DFT results

VSn4S10 (P-3m1) by PBEsol+DMFT → calculated E_g 0.00 eV